First-principles data

- ordered Ga0.5Al0.5As (space group Cm), neutral V(Ga) defect (site 2 of 3), 36-atom cell: MS2 total spin magnetic moment of the cell 1.078 μ_B, maximum local spin moment 0.186 μ_B
- AlGa2In2P5 (space group Cm), neutral V(P) defect (site 5 of 5), 30-atom cell, from the pure elements: LDA (remark: doubtful: it includes the strain energy of another functional's geometry) formation energy 3.27 eV
- YF3 (space group Pnma): SCAN computed band gap Eg 8.37 eV
- CSi3(11-20) surface (space group R3m), 8.2 Å film: PBE density of states N(E) averaged over approximately EF ± 0.2 eV 0.285 states/eV per atom
- Al3Ag(110) surface (space group P2/c), 14.3 Å film: LDA (remark: doubtful: it includes the strain energy of another functional's geometry) E_surf 1.13 J m⁻²
- Cd4SSe2Te (space group P3m1), neutral V(Se) defect (site 2 of 2), 32-atom cell, from the pure elements: r2SCAN+D3(BJ) (remark: doubtful: it includes the strain energy of another functional's geometry) formation energy 3.41 eV
- Al4GaP4As (space group Cm): LDA (remark: doubtful: it includes the strain energy of another functional's geometry) E_form -0.53 eV atom⁻¹
- SnGeTeSe (space group Cm): r²SCAN V/N 28.4 Å³/atom